DFT results

Formula; System; Method; Remark; Result
amorphous Si2N2O with 1.7 NH2, 3.4 OH and 3.4 NH per nm²; etch step (*NH)2(*O)Si(OH) + HF(g) + NH3(g) → (*NH)(*O)SiF(OH) + *NH2 + NH3(g) (HF breaking the Si-N back bond, with NH3 as the proton's relay), at the Si that starts bonded to O at 1.62, O at 1.66, N at 1.70 and N at 1.73 Å, whose 1.73 Å bond breaks, 1.18 nm² cell; r²SCAN+rVV10; "one patch of a glass that a learned potential made; one site of one small amorphous model; the surface is metastable, as it has a lower form"; zero-point correction to the transition-state energy (relative to the separated reactants) 0.25 eV
amorphous GeSe2; reaction Ge-Se + H2 → Ge-H + H-Se of one molecule with one Ge-Se bond, at one 2.37 Å bond picked as typical, with the attacked Ge bonded to 4 Se, and the leaving Se to 2 Ge at an angle of 98° to the bond; r²SCAN+rVV10; "a learned potential made the glass; other bonds change too"; zero-point correction to the transition-state energy (relative to the free gas and the empty glass) 0.09 eV